First-principles data

1. rock-salt sodium hydride, (001) surface plane, film thickness 14.3 Å: PBEsol ionization energy 4.15 eV
2. germanium telluride, thin film exposing the (100) face, film thickness ~12 Å: HSE06 (remark: doubtful: this k-mesh is coarse for a metal) ionization energy 4.32 eV
3. MgCdTe2 [Cm], (010) surface, 11.4 Å film: r²SCAN ionization energy 5.82 eV
4. CaZnSbH [R-3m, no. 166], (11-20) surface plane, film thickness 8.6 Å: PBEsol ionization energy 4.30 eV
5. CsNaMgO₂ [C2/c, no. 15], (110) surface plane, film thickness 10.0 Å: r²SCAN+rVV10 ionization energy 2.45 eV
6. Fr3OI [P63/mmc], (10-10) surface, 14.1 Å film: TM ionization energy 3.16 eV
7. Hf₂PtS₃Se₃, selenium-site bismuth (site 1 of 3) in a sheet, 1 out of 9: r²SCAN (remark: doubtful) ionization energy 5.03 eV
8. Zr₂SSe₂Te [Cm, no. 8], 2D form, 2 monolayers: HSE06+D3(BJ) (remark: doubtful: this k-mesh is coarse for a metal) ionization energy 5.43 eV
9. ordered Hg₀.₂₅Zn₀.₇₅Se [P3m1, no. 156], (11-20) surface plane, film thickness 6.1 Å: N12 ionization energy 5.58 eV
10. PdSeI₂ [P-1, no. 2], (010) surface plane, film thickness 12.7 Å: HSE06 ionization energy 6.04 eV
11. La₂OSe₂ [Cmc2₁, no. 36], (100) surface plane, film thickness 4.2 Å: r²SCAN ionization energy 6.01 eV
12. KNa₂P, thin film exposing the (110) face, ca. 8 Å thick, in the ordered crystal's own setting: HSE06 ionization energy 3.25 eV
13. magnesium iodide [P3m1, no. 156], 2D form, 2 monolayers: GAM ionization energy 6.29 eV
14. CaTlSbCl₆ [P312, no. 149], (11-20) surface plane, film thickness 14.0 Å: HSEsol ionization energy 7.20 eV
15. Y₂Ge₃N₄O₃, thin film exposing the (100) face, ca. 8 Å thick, in the ordered crystal's own setting: r²SCAN ionization energy 4.76 eV
16. Zn₂GaPN₄ [I-4, no. 82], (100) surface plane, film thickness 6.7 Å: LDA (remark: doubtful: the cell's symmetry or starting geometry may have kept it from a lower structure) ionization energy 6.36 eV